Zn2CoSc3 (space group P4/mmm), (110) face, slab thickness = 9.0 Å by r2SCAN => magnetic moment 0.0 Bohr magnetons per atom